1. aluminium nitride, Zn_Al-Be_Al pair, charge +1, spin 3/2, about Cs symmetry, nucleus: Al with 4 N at 1.87 to 1.90 Å, 1.89 Å from the atom with the most spin, mean of 2 alike: PBEsol on HSE06 geometries (remark: a lower, rearranged state exists; a state with opposed spins is lower; the ground state is unsure; not a gapped ground state in this method; the isotropic part lacks core polarization) isotropic ²⁷Al HFCC -7.38 MHz, ²⁷Al anisotropic hyperfine constant b (A∥ = a + 2b) 0.31 MHz
2. α-aluminium oxide, Mg_Al-Ca_Al pair, charge -1, spin 1/2, about C1 symmetry, nucleus: Al with 6 O at 1.85 to 1.98 Å, 1.85 Å from the atom with the most spin: PBEsol on HSE06 geometries (remark: the isotropic part lacks core polarization) isotropic ²⁷Al HFCC -10.4 MHz, ²⁷Al anisotropic hyperfine constant b (A∥ = a + 2b) 0.88 MHz